DFT results

In substituting for Pb in La3PbC (R-3m) (1 in 7) was studied in hybrid DFT (HSE06) (remark: doubtful: it includes the strain energy of another functional's geometry), where its ΔE$_{sub}$ equals 0.39 eV. ScTi3P2 (I4mm) was studied in DFT (r2SCAN), where its volume equals 15.7 Å³/atom. The (100) face of Ta$_3$Mo (No. 12) (13.8 Å thick film) was studied in r²SCAN+SOC, where its vacuum work function equals 4.78 eV. Within r²SCAN+rVV10, the (11$\bar{2}$0) face of RbCrSe$_2$ (No. 166) (7.6 Å thick film) is found to have a CBM depth below vacuum of 3.23 eV.